{"formula": "K2Co2Zn4O7", "sg": "Pnnm, #58", "xc": "PBE+U", "theoretical k-mesh bandgap (can be wider than the actual bandgap, values under 0.1 eV given as 0) [eV]": 0.82}
{"formula": "Cs2Bi2Ni2O7", "sg": "P-3m1", "xc": "PBE+U", "theoretical k-mesh bandgap (can be wider than the actual bandgap, values under 0.1 eV given as 0) [eV]": 1.98}
{"formula": "W2MoCo20C6", "sg": "Fm-3m, #225", "xc": "DFT (PBE)", "theoretical k-mesh bandgap (can be wider than the actual bandgap, values under 0.1 eV given as 0) [eV]": 0.00}
{"formula": "SrCa3CrO6", "sg": "C2/c, #15", "xc": "PBE+U", "theoretical k-mesh bandgap (can be wider than the actual bandgap, values under 0.1 eV given as 0) [eV]": 1.29}
{"formula": "V3Mn3B", "sg": "Fd-3m, #227", "xc": "DFT (PBE)", "theoretical k-mesh bandgap (can be wider than the actual bandgap, values under 0.1 eV given as 0) [eV]": 0.00}
{"formula": "ErCoSn", "sg": "Pnma, #62", "xc": "DFT (PBE)", "remark": "4f levels left out", "theoretical k-mesh bandgap (can be wider than the actual bandgap, values under 0.1 eV given as 0) [eV]": 0.00}
{"formula": "CsK2Mn2O4", "sg": "Fddd", "xc": "PBE+U", "theoretical k-mesh bandgap (can be wider than the actual bandgap, values under 0.1 eV given as 0) [eV]": 0.00}
{"formula": "eta-Mo6Ni6C", "xc": "DFT (PBE)", "theoretical k-mesh bandgap (can be wider than the actual bandgap, values under 0.1 eV given as 0) [eV]": 0.00}
{"formula": "SrNi2B2O6", "sg": "I4/mcm, #140", "xc": "PBE+U", "theoretical k-mesh bandgap (can be wider than the actual bandgap, values under 0.1 eV given as 0) [eV]": 1.73}
{"formula": "Zn2NbVO7", "sg": "Ima2, #46", "xc": "PBE+U", "theoretical k-mesh bandgap (can be wider than the actual bandgap, values under 0.1 eV given as 0) [eV]": 1.99}
{"formula": "HgCoF5", "sg": "P21/c", "xc": "PBE+U", "theoretical k-mesh bandgap (can be wider than the actual bandgap, values under 0.1 eV given as 0) [eV]": 1.66}
{"formula": "TmCo2Ga3", "sg": "Cmcm, #63", "xc": "DFT (PBE)", "remark": "4f levels left out", "theoretical k-mesh bandgap (can be wider than the actual bandgap, values under 0.1 eV given as 0) [eV]": 0.00}